Task: estimate the r²SCAN+rVV10 result for Rb2MgCdCl6 [R-3m].
Answer: electron effective mass for density of states calculations 0.53 m_0, Nc at 300 K 9.7e+18 cm⁻³, energy difference between the first and second conduction bands 0.75 eV, hole effective mass 2.9 m_0, hole DOS mass mdh 6.4 m_0 and effective density of states for holes at T = 300 K 4e+20 cm⁻³

Q: What does r²SCAN+rVV10 give for AgTeSe2 [Pmn21]?
A: The Bader partial charge averaged over Ag sites is 0.35 e, the Bader partial charge averaged over Te sites is 0.54 e and the Bader partial charge averaged over Se sites is -0.45 e.

Task: estimate the r²SCAN result for Ni14MoTa [P4/mmm, No. 123].
Answer: Ta 5d orbital occupancy per atom 4.1, occupied Ta 5d band centre relative to EF -3.72 eV, Mo 4d orbital occupancy per atom 5.4, occupied Mo 4d band centre relative to EF -3.62 eV, Ni 3d orbital occupancy per atom 8.8 and occupied Ni 3d band centre relative to EF -2.18 eV

Q: What does r²SCAN give for PtBa8Si2O14 [C2/m, No. 12]?
A: The electron m* (∥ c) is 1.8 m_0 and the effective electron mass along a* is 16 m_0.

Q: What does r²SCAN+rVV10 give for Sn2GeTe3 [P-3m1]?
A: The effective mass of electrons is 0.13 m_0.

Q: What does r²SCAN+U+rVV10 give for MnCs2I4 [P2_1/m, No. 11]?
A: The effective mass of electrons is 15.00 m_0.

Task: estimate the r²SCAN result for Li5Au6Sn [Immm].
Answer: spectral extent of optical hyperbolicity 0.00 eV and avg. Im ε_inter for λ from 800 to 2500 nm 56

Task: estimate the r²SCAN result for AgPd2S [P2_1/c, No. 14].
Answer: Pd 4d orbital occupancy per atom 9.2, occupied Pd 4d band centre relative to EF -2.72 eV, Ag 4d orbital occupancy per atom 9.9, occupied Ag 4d band centre relative to EF -4.24 eV, S 3p orbital occupancy per atom 4.4 and occupied S 3p band centre relative to EF -4.83 eV

Task: estimate the r²SCAN+rVV10 result for Au2Rb4SbP [Amm2, No. 38].
Answer: Bader partial charge averaged over Rb sites 0.74 e, Bader partial charge averaged over Au sites -0.62 e, Bader partial charge averaged over Sb sites -0.81 e and Bader partial charge averaged over P sites -0.92 e

Q: What does r²SCAN give for ZnAuPd2Sc4 [R-3m, No. 166]?
A: The absorption cross section per unit volume of a small sphere in water from 400 to 700 nm is 27 μm²/μm³ and the absorption cross section per unit volume of a small sphere in water from 700 to 1350 nm is 8.5 μm²/μm³.

Task: estimate the HSE result for NaGaNbP3O12 [R3c, No. 161].
Answer: calculated smallest direct gap 4.27 eV and bandgap calculated with spin–orbit coupling (SOC) 4.26 eV

Q: What does r²SCAN+U give for VInF3 [Pm-3m, No. 221]?
A: The net spin moment is 0.00 Bohr magnetons per atom.

Task: estimate the r²SCAN result for cubic antiperovskite Ca3PN.
Answer: elastic modulus c11 161 GPa, elastic modulus c12 22.4 GPa and elastic modulus c44 51.6 GPa

Task: estimate the r²SCAN result for Pd2P2O7 [C2/m, No. 12].
Answer: elastic modulus c44 91.6 GPa, elastic modulus c55 68.7 GPa, elastic modulus c66 39.1 GPa, elastic modulus c15 35.2 GPa, elastic modulus c25 66.9 GPa and elastic modulus c35 74.4 GPa

Q: What does HSE give for C12H16Br2CuN4O4 [P2_1/c, No. 14]?
A: The calculated smallest direct gap is 3.98 eV.

Task: estimate the r²SCAN+rVV10 result for SnCaSeS [Pmm2, No. 25].
Answer: elastic modulus c11 96.1 GPa, elastic modulus c12 15.0 GPa, elastic modulus c13 42.5 GPa, elastic modulus c22 135 GPa, elastic modulus c23 10.7 GPa and elastic modulus c33 76.4 GPa